According to DFT-r2SCAN, AgW in contact with a-HfSiO₄ (remark: a learned potential made the glass) has a vacuum work function of the separated metal slab of 3.948 eV and a rigid work of separation of 0.475 J m⁻².

At the DFT-r2SCAN level, crystalline W₃HfN₄ in contact with a-ZrO₂ (remark: a learned potential made the glass) shows a vacuum work function of the separated metal slab of 4.451 eV and a rigid work of separation of 1.677 J m⁻².

According to DFT-r2SCAN, V₃Ru in contact with a-HfO₂ (remark: a learned potential made the glass) has a vacuum work function of the separated metal slab of 3.902 eV and a rigid work of separation of 3.340 J m⁻².

According to DFT-r2SCAN, crystalline Hf₃Pd in contact with a-ZrO₂ (remark: a learned potential made the glass) has a vacuum work function of the separated metal slab of 3.729 eV and a rigid work of separation of 4.615 J m⁻².

At the DFT-r2SCAN level, crystalline Pt in contact with a-HfSiO₄, with 4.5 interfacial O atoms per nm² (remark: a learned potential made the glass) shows a vacuum work function of the separated metal slab of 6.220 eV and a rigid work of separation of 0.922 J m⁻².

According to DFT-r2SCAN, PtZn on amorphous ZrO2 (remark: a learned potential made the glass) has a vacuum work function of the separated metal slab of 4.360 eV and a rigid work of separation of 1.430 J m⁻².

According to DFT-r2SCAN, Sc₃Nb in contact with a-Al₂O₃ (remark: a learned potential made the glass) has a vacuum work function of the separated metal slab of 3.017 eV and a rigid work of separation of 4.571 J m⁻².

According to DFT-r2SCAN, crystalline Ni₃W in contact with a-ZrO₂, with 4.5 interfacial O atoms per nm² (remark: a learned potential made the glass) has a vacuum work function of the separated metal slab of 5.867 eV and a rigid work of separation of 2.945 J m⁻².

According to DFT-r2SCAN, crystalline PtTa in contact with a-Al₂O₃, with 4.5 interfacial O atoms per nm² (remark: a learned potential made the glass) has a vacuum work function of the separated metal slab of 5.135 eV and a rigid work of separation of 2.777 J m⁻².

At the DFT-r2SCAN level, crystalline Zr3MoN4 on amorphous HfSiO4 (remark: a learned potential made the glass) shows a vacuum work function of the separated metal slab of 2.441 eV and a rigid work of separation of 1.581 J m⁻².

At the DFT-r2SCAN level, crystalline TiZrN₂ in contact with a-Al₂O₃, with 7 interfacial O atoms per nm² (remark: a learned potential made the glass) shows a vacuum work function of the separated metal slab of 4.877 eV.

At the DFT-r2SCAN level, crystalline Ni₃Ag in contact with a-Al₂O₃ (remark: a learned potential made the glass) shows a vacuum work function of the separated metal slab of 4.599 eV and a rigid work of separation of 0.945 J m⁻².

At the DFT-r2SCAN level, crystalline Mo₃Hf in contact with a-HfSiO₄, with 4.5 interfacial O atoms per nm² (remark: a learned potential made the glass) shows a vacuum work function of the separated metal slab of 4.463 eV and a rigid work of separation of 1.814 J m⁻².

According to DFT-r2SCAN, W₃V in contact with a-Al₂O₃ (remark: a learned potential made the glass) has a vacuum work function of the separated metal slab of 4.117 eV and a rigid work of separation of 2.559 J m⁻².

According to DFT-r2SCAN, Nb₃W in contact with a-ZrO₂ (remark: a learned potential made the glass) has a vacuum work function of the separated metal slab of 3.908 eV and a rigid work of separation of 3.427 J m⁻².

At the DFT-r2SCAN level, crystalline HfTiN2 on amorphous HfO2 (remark: a learned potential made the glass) shows a vacuum work function of the separated metal slab of 2.597 eV and a rigid work of separation of 2.635 J m⁻².

At the DFT-r2SCAN level, crystalline Ti on amorphous Al2O3 with 2 O/nm² between them (remark: a learned potential made the glass) shows a vacuum work function of the separated metal slab of 3.911 eV and a rigid work of separation of 3.781 J m⁻².

According to DFT-r2SCAN, Fe₃Zn in contact with a-ZrO₂ (remark: a learned potential made the glass) has a vacuum work function of the separated metal slab of 4.124 eV and a rigid work of separation of 1.494 J m⁻².

At the DFT-r2SCAN level, crystalline MoW in contact with a-HfO₂, with 4.5 interfacial O atoms per nm² (remark: a learned potential made the glass) shows a vacuum work function of the separated metal slab of 5.170 eV and a rigid work of separation of 2.595 J m⁻².

According to DFT-r2SCAN, crystalline Ir₃Hf in contact with a-HfO₂, with 4.5 interfacial O atoms per nm² (remark: a learned potential made the glass) has a vacuum work function of the separated metal slab of 4.961 eV and a rigid work of separation of 4.185 J m⁻².

According to DFT-r2SCAN, largely disordered HfIr in contact with a-HfO₂, with 7 interfacial O atoms per nm² (remark: a learned potential made the glass) has a vacuum work function of the separated metal slab of 4.658 eV.

At the DFT-r2SCAN level, crystalline V₃NbC₄ in contact with a-Al₂O₃, with 2 interfacial O atoms per nm² (remark: a learned potential made the glass) shows a vacuum work function of the separated metal slab of 5.248 eV and a rigid work of separation of 2.023 J m⁻².

According to DFT-r2SCAN, largely disordered La₃Ti in contact with a-Al₂O₃, with 4.5 interfacial O atoms per nm² (remark: a learned potential made the glass) has a vacuum work function of the separated metal slab of 2.726 eV.

At the DFT-r2SCAN level, V₃Tc in contact with a-ZrO₂ (remark: a learned potential made the glass) shows a vacuum work function of the separated metal slab of 3.952 eV and a rigid work of separation of 3.486 J m⁻².

According to DFT-r2SCAN, crystalline HfC in contact with a-Al₂O₃ (remark: a learned potential made the glass) has a vacuum work function of the separated metal slab of 3.975 eV and a rigid work of separation of 1.469 J m⁻².

At the DFT-r2SCAN level, crystalline Ta3MoN4 on amorphous HfO2 with 2 O/nm² between them (remark: a learned potential made the glass) shows a vacuum work function of the separated metal slab of 5.144 eV and a rigid work of separation of 4.309 J m⁻².

According to DFT-r2SCAN, Mg₃Fe in contact with a-HfSiO₄ (remark: a learned potential made the glass) has a vacuum work function of the separated metal slab of 3.389 eV.

At the DFT-r2SCAN level, PbSi₃ in contact with a-Al₂O₃ (remark: a learned potential made the glass) shows a vacuum work function of the separated metal slab of 3.958 eV and a rigid work of separation of 0.731 J m⁻².

At the DFT-r2SCAN level, largely disordered Cu₃Ba in contact with a-Al₂O₃, with 4.5 interfacial O atoms per nm² (remark: a learned potential made the glass) shows a vacuum work function of the separated metal slab of 2.361 eV.

At the DFT-r2SCAN level, crystalline Cr in contact with a-HfO₂, with 4.5 interfacial O atoms per nm² (remark: a learned potential made the glass) shows a vacuum work function of the separated metal slab of 5.199 eV and a rigid work of separation of 2.791 J m⁻².

At the DFT-r2SCAN level, Ru3Ni on amorphous HfO2 (remark: a learned potential made the glass) shows a vacuum work function of the separated metal slab of 4.494 eV and a rigid work of separation of 2.004 J m⁻².

At the DFT-r2SCAN level, largely disordered IrSr in contact with a-Al₂O₃, with 4.5 interfacial O atoms per nm² (remark: a learned potential made the glass) shows a vacuum work function of the separated metal slab of 2.664 eV.